Computed values

| Formula | Space group | System | Functional | Remark | Result |
|---|---|---|---|---|---|
| thermal Ni₂Si ALD with the precursor Ni(PF₃)₄ followed by the co-reactant SiH₄ on nickel-terminated δ-phase Ni₂Si(100) (lattice constants b < a < c) | - | doses: 10 Pa for 2 s then 100 Pa for 10 s, with 5 s purges | a mean-field microkinetic model on r2SCAN+rVV10//rev-vdW-DF2 (worse than guessing on published processes) | this model missed its lab check; growth from the precursor alone may be false; saturation is unsure, as dense layers rebuild the surface; unlimited, CVD-like growth from an endless supply of gas, off the film's composition; not yet steady | net growth per cycle (GPC) of Si at 300 °C 2.5 atoms/nm² |
| amorphous In-Zn-O with In:Zn = 2:1 | - | O atom (neighbours In at 2.07 Å (which has 6 O), In at 2.17 Å (6 O), In at 2.18 Å (5 O), In at 2.30 Å (5 O); 3.93 Å from the defect) at an O vacancy holding one H (charge -1; as H on metal; the missing O was bonded to 4 In; nearest metals In at 2.0 Å, In at 2.2 Å, In at 2.3 Å, In at 2.6 Å and Zn at 3.5 Å) | HSE06 ΔSCF on r2SCAN geometries | not checked against measurements; a learned potential made the glass; it may ionize in a larger cell; metals trap two of the electrons, and in HSE06 such forms are almost never as stable as charge +1; without the cell's charged background, about 0.2 eV higher per unit of positive charge | O 1s XPS binding energy shift vs. the mean over O atoms in the defect-free film -0.03 eV |
| the reaction AlH2Cl* → AlH2* + Cl* on Al-terminated NiAl(100) | - | - | optB88-vdW//rev-vdW-DF2 | the same calculation in rev-vdW-DF2 missed its lab check; an earlier saddle may be higher | activation energy from the adsorbed reactant 0.20 eV; energy of the activated complex relative to the reactant in the gas phase -2.44 eV |
| otherwise clean Si(001)-2×1 | - | reaction SiHCl2* → SiHCl* + Cl* (decomposition of an adsorbed fragment; the group's Cl moves to a surface Si atom that is bonded to its site, and its Si atom bonds to a surface Si atom that is bonded to its site) at neighbouring atoms of two dimers in one row (Si-SiHCl2 and Si-H), 2.36 nm² cell | r2SCAN+rVV10 | the reference surface isn't in its lowest form; the reference surface relaxed to a lower form | zero-point correction to the activation barrier -0.03 eV; ΔE_ZPE of the reaction 0.00 eV |
| hexagonal tungsten carbide WC | P6̄m2 | Os(C) center | RPBE on r2SCAN geometries | not checked against measurements | Os impurity formation energy, referenced to bulk Os and diamond 8.32 eV |
| a shorted capacitor of polar (Pca21) Hf0.5Zr0.5O2 (001) between RuAl(110) electrodes | - | 8 cation planes thick, ordered alloy, CsCl-type RuAl strained to fit the film, abrupt single-domain model, polarization counted from cubic fluorite, with 1/2 O added for each outermost cation at its top interface, polarized away from the top interface | PBEsol on r2SCAN+rVV10 geometries | not checked against measurements | change in electron barrier height at the top interface relative to the stoichiometric interface 0.01 eV |
| reaction Zr(CH3)2Cp2* + H* → Zr(CH3)Cp2* + CH4* on Al-terminated D023-ZrAl3(110) | - | - | r2SCAN+rVV10//rev-vdW-DF2 | the same calculation in rev-vdW-DF2 missed its lab check; the barrier may be far too high, as the path may not begin at the reactant's lowest pose | energy barrier measured from the isolated adsorbed reactants 0.98 eV |
| bare anatase TiO2(101) | - | Si atom (bonded to 3 H and N) of intact adsorbed SiH3(NiPr2), coverage 0.86 per nm² | r2SCAN+rVV10 | - | minimum Si–H bond length 1.48 Å; maximum bond distance r_max(Si–H) 1.51 Å; Si-N bond distance 1.70 Å; vertical distance above the highest heavy atom of the adsorbate-free surface 2.5 Å |
| sapphire (Al₂O₃) | - | N(O)-Zn(Al) complex, charge 0, spin 1, about C1 symmetry, nucleus: Al with 5 O at 1.84 to 1.97 Å and 1 N at 1.90 Å, 1.9 Å from the atom with the most spin | DFT-HSE06 | - | aluminum-27 nuclear quadrupole coupling eQV_zz/h -4.46 MHz; EFG asymmetry parameter η 0.35; Voronoi atomic spin population ρ -0.004 electrons; integrated s spin density inside the atomic PAW sphere -0.005 electrons; p-projected spin magnetization within the atom's PAW sphere -0.007 electrons; integrated d spin density inside the atomic PAW sphere 0.001 electrons |
| hydroxyl-terminated monoclinic HfO₂ (1̄11) (terminal OH: 2.3 nm⁻², bridging OH: 2.3 nm⁻², H₂O: 2.3 nm⁻²) | - | C atom (in C2H6Ga; bonded to 3 H and Ga; one of 2 alike) of the adsorbed product of the step O-H* + GaMe3 → O-GaMe2* + CH4, 0.76 nm⁻² coverage | PBEsol ΔSCF on r2SCAN+rVV10 geometries | its lab check passed, but had no case like this; the product may have lower forms | C 1s core ionization energy (relative to the vacuum level of the surface with no adsorbate, calibrated using one experimental peak) 288.69 eV |
| amorphous In-Zn oxide (In:Zn = 1:3) | - | random O atom, defect-free | LAK with a full core hole on r2SCAN geometries | such values missed their lab check; a learned potential made the glass | mean O K-edge absorption onset over 56 sites (cross-section threshold 0.25 Mb, 1 eV broadening, calibrated to the measured ZnO peak) 531.80 eV; photon energy at which the O K-edge absorption cross-section rises to 0.25 Mb (lowest of 56 sites, 1 eV broadening, calibrated on the experimental ZnO peak) 530.79 eV; highest O K-edge XAS onset energy among 56 sites (at a cross section of 0.25 Mb, broadened by 1 eV, aligned to the experimental ZnO peak) 532.62 eV; spread (1 s.d.) of the X-ray absorption onset at the oxygen K edge among 56 sites 0.33 eV; O K-edge absorption onset averaged over the 13 sites bonded to 2 In and 2 Zn (0.25 Mb threshold, 1 eV broadening, calibrated to the measured ZnO peak) 531.71 eV; O K-edge absorption onset averaged over the 4 sites bonded to 3 In and 1 Zn (0.25 Mb threshold, 1 eV broadening, calibrated to the measured ZnO peak) 531.67 eV |
| zinc oxide ZnO | - | Ag(Zn)-Liᵢ complex, charge 0, atom: Ag with 4 O at 2.16 to 2.50 Å, 1 Li at 2.51 Å and 1 Zn at 2.79 Å, part of the defect | HSE06 ΔSCF on r2SCAN geometries | such values missed their lab check, which had only other elements | Ag 3d core-level shift with respect to Ag_Zn in the -1 charge state 1.13 eV |
| H-covered Ru(0001) (θ = 1 ML, fcc sites) | - | surface Ru atom (bonded to 3 H and 9 Ru, and to Si of the adsorbate; 0.2 Å above the adsorbate-free surface's top heavy atom; one of 2 alike) beside intact adsorbed SiH3, 0.99 nm⁻² coverage | r2SCAN+rVV10 | a bond of the surface opens | minimum Ru–H bond length 1.67 Å; maximum bond distance r_max(Ru–H) 1.87 Å; lower end of the Ru–Ru bond-length range 2.69 Å; largest bonded Ru–Ru distance 2.78 Å; substrate–adsorbate bond distance d(Ru–Si) 2.42 Å |
| 4H-SiC | - | Ti(Si)-V(Si) complex, one Si(h) and one Si(k) site, total magnetic moment 2 μB in charge state 0 and 3 μB in charge state -1, metastable configuration for charge 0 | DFT-HSE06 | the same atoms are lower as another defect; may be a broken-symmetry spin state; the spin is unsure; the pair isn't bound at some charges; such values missed their lab check | reorganization energy in charge state 0, from the optimized geometry of charge state -1 0.25 eV; Huang–Rhys factor for lattice relaxation after the charge-state change -1 → 0, evaluated in charge state 0 3.4; ħω_eff, charge state q = 0, along the 0/-1 configuration coordinate 59 meV; reorganization energy in charge state -1, from the optimized geometry of charge state 0 0.24 eV; Huang–Rhys factor for lattice relaxation after the charge-state change 0 → -1, evaluated in charge state -1 3.4; ħω_eff, charge state q = -1, along the 0/-1 configuration coordinate 59 meV |
| bulk ZnTe (F-43m) in which 3.12% of the zinc sites are occupied by aluminum (impurity density 5.6×10²⁰ cm⁻³) | - | neutral dopant repeated periodically, cell clamped at the dopant-free r2SCAN+rVV10 lattice, SO coupling ignored | TASK on r2SCAN geometries | not checked against measurements | doped-to-undoped band velocity ratio at the Fermi surface, corrected for supercell band folding 0.99; fraction of spectral weight remaining in the unfolded band at the Fermi surface (FS) 96 %; fraction of the band's weight on aluminum at the Fermi surface 5.3 %; band weight on replaced host atom (undoped, at FS) 1.7 % |
| amorphous In-Ga-O with In:Ga = 3:1 | - | O atom (bonded to 2 In and 1 Ga; 3.45 Å from the defect) at interstitial H (charge -1; as a hydroxyl; nearest metals Ga at 2.4 Å, In at 2.4 Å, In at 2.5 Å, In at 2.7 Å and In at 3.5 Å) | DFT-r2SCAN | not checked against measurements; a learned potential made the glass; metals trap two of the electrons, and in HSE06 such forms are almost never as stable as charge +1; includes a lasting rearrangement of the glass; without the cell's charged background, about 0.2 eV higher per unit of positive charge; with the core hole its sign may differ | ΔE_B(O 1s, initial state) with respect to the pristine-film O average -0.10 eV; initial-state ΔBE(O 1s) vs. the same atom without the defect 0.19 eV |
| gas-phase dissociative ionization e⁻ + Co(acac)(C4H6) → Co(C4H6)⁺ + acac + 2 e⁻ | - | acac: acetylacetonato, ligand: butadiene | r2SCAN-D4//ωB97X-D3(BJ) | not checked against measurements | 0 K thermochemical threshold energy 11.08 eV |
| H loss from Si₃H₈* to give SiH₃SiHSiH₃* and H* on the Si-terminated (110) facet of Mo₃Si already carrying 7.4 Br adatoms per nm² | - | slab cell with a surface area of 1.35 nm² | RPBE//rev-vdW-DF2 | it may split as it lands; the saddle has no imaginary mode on a rigid slab; the reactant is unbound in this method, so this means little | activation energy from the adsorbed reactant 2.27 eV |
| a Si dangling bond (backed by two C and one O) with added H near the interface of SiO2 on 3C-SiC(001) | - | 0.8 Å into the 3C-SiC from interface 2 | HISS | one site in one model; shallow levels aren't counted; a lower structure may be missing | stable charge across the gap of 3C-SiC 0.00 e |
| TiSi | Pnma | interstitial Fe | DFT-r2SCAN | not checked against measurements | E_sol(Fe) vs. bulk Fe 2.59 eV |
| amorphous Ga-Zn oxide (Ga:Zn = 1:2) | - | O atom (bonded to 1 Ga and 3 Zn; 3.12 Å from the defect) at an O vacancy (charge 0; the missing O was bonded to 3 Ga; nearest metals Ga at 1.4 Å, Ga at 1.7 Å, Ga at 2.4 Å, Zn at 3.4 Å and Zn at 3.7 Å) | DFT-r2SCAN | such values missed their lab check; a learned potential made the glass; includes a lasting rearrangement of the glass | electric quadrupole coupling constant C_Q of the O-17 nucleus -1.94 MHz; EFG asymmetry parameter η 0.25 |
| monoclinic ZrO2 | P21/c | Ti on Zr's site next to a vacancy of O, charge 0, spin 1, on the O site with 3 Zr at a mean 2.09 Å, about C1 symmetry, nucleus: Ti with 6 O at 2.04 to 2.28 Å, part of the defect and with the most spin | PBEsol on HSE06 geometries | transition-metal guests' couplings missed their lab check; the orbital term is left out, and may be large | ⁴⁷Ti anisotropic hyperfine coupling b (A∥ = a + 2b) 6.57 MHz |
| Mo(N(CH3)2)4 adsorbed on Si-terminated Mo5Si3(110) | - | - | RPBE//rev-vdW-DF2 | the same calculation in rev-vdW-DF2 missed its lab check; some starts fell apart, so it may be short-lived | adsorption energy ΔE_ads (exothermic negative) 0.01 eV; formation energy ΔE_f with respect to solid molybdenum and gaseous CH₄, NH₃ and H₂ 10.94 eV |
| single Pt adatom on the Rh(110) surface | - | - | DFT-PBEsol | - | adatom–Rh bond length (shortest) at the lowest-barrier diffusion transition state 2.44 Å; vertical distance above the clean surface's outermost atom at the saddle of the minimum-barrier hop 1.28 Å; Bader charge at the saddle point of the lowest-barrier hop -0.28 e; abs(m_s) of the adatom from Hirshfeld partitioning, saddle point of the lowest-barrier hop 0.00 μ_B |
| reaction HfF4(g) + 1/2 H2(g) + NH3(g) → HfN(s) + 4 HF(g) | - | - | r2SCAN+rVV10//rev-vdW-DF2 | this method missed its lab check, putting depositions too far uphill | reaction energy without zero-point or thermal corrections 3.67 eV; Δ_rG at 200 °C, p_i = 1 bar for every gas 2.83 eV; Δ_rG at 300 °C, p_i = 1 bar for every gas 2.66 eV; Δ_rG at 400 °C, p_i = 1 bar for every gas 2.49 eV |
| cubic C | Fd3̄m | germanium on the carbon site at the undissociated 60° dislocation, Burgers vector 1/2⟨110⟩, line along ⟨110⟩, glide plane (111), core structure: glide set, with a 5/7 ring and its core atoms paired along the line, one defect per 10.1 Å of line | DFT-r2SCAN | this method missed its lab check in Si | segregation energy to the dislocation for charge state 0, sign chosen so that positive means attraction 4.94 eV |
| cubic beryllium telluride BeTe | F4̄3m | fully relaxed (111)[1̄1̄2] shear deformation | DFT-PBEsol | - | true stress in shear at 21% strain 8.35 GPa; true stress in shear at 24.5% strain 9.55 GPa; true stress in shear at 28% strain 10.5 GPa; true stress in shear at 31.5% strain 11.0 GPa; true stress in shear at 32.4% strain 11.0 GPa; true stress in shear at 33.2% strain 11.0 GPa |
| Ti3SiC2 | P63/mmc | Mn on Si's site | RPBE on r2SCAN geometries | - | magnetic moment on the Mn atom 3.07 μ_B |
| the first intermediate in the aqueous cleavage of the Si-N bond of Si(OH)3-NH2 (a cluster model of silicon nitride) by OH⁻ | - | 2 further explicit waters, etchant at 1 mol/L, associative path; at this point: adduct | ωB97M-V/SMD//B3LYP-D4 | - | bond order (Wiberg) of the Si–N linkage to the departing fragment 0.69; IAO partial charge of the central Si 1.83 e; intrinsic atomic orbital (IAO) charge of the departing nitrogen -1.02 e |
| Ge | - | Si(Ge)-Hᵢ complex, at the measured lattice, charge 0, spin 1/2, about C3v symmetry, nucleus: Ge with 4 Ge at 2.44 to 2.45 Å, 7.66 Å from the atom with the most spin, mean of 3 alike | PBEsol on HSE06 geometries | this charge is never the stable one; probably depends on the cell's size; the isotropic part lacks core polarization | isotropic component of the germanium-73 hyperfine tensor -9.50 MHz; ⁷³Ge anisotropic hf coupling A_aniso (A∥ = A_iso + 2A_aniso) -0.05 MHz |
| V_O near the a-Al₂O₃/β-Ga₂O₃(2̄01) interface | - | site in the amorphous Al₂O₃ film, 3.4 Å off interface 1, CN = 3 (Al) | DFT-HSE06 | one site in one model; this method missed its lab check | isotropic 27Al hyperfine parameter at the most spin-polarized atom in charge state +1 433.9 MHz |
| Cl on O's site in amorphous In-Ga-Zn oxide (In:Ga:Zn = 10:1:1) | - | at an O site originally bonded to In at 2.01 Å, In at 2.12 Å, In at 2.14 Å | HSE06 (relaxed in HSE06) | a learned potential made the glass; not checked against measurements; one site in one model; includes a lasting rearrangement of the glass | Fermi level, counted upwards from the conduction band minimum, at which the ion takes two electrons and parts into a neutral O vacancy and a distant ion (charge +1) 0.49 eV |